First-principles data

According to r²SCAN, a Ga atom (bonded to 4 O; 2.84 Å from the defect) at an O vacancy (charge 0; the missing O was bonded to 1 In, 1 Ga and 1 Zn; nearest metals Ga at 1.5 Å, Zn at 1.7 Å, In at 2.1 Å, Ga at 2.8 Å and Ga at 3.3 Å) in underdense amorphous InGaZnO4 of density 5.53 g/cm³ (remark: not checked against measurements; a learned potential made the glass; with the core hole its sign may differ) has an initial-state Ga 1s core-level binding energy shift relative to the Ga average in the defect-free film of 0.42 eV and a change in the atom's initial-state Ga 1s binding energy on introducing the defect of -0.05 eV.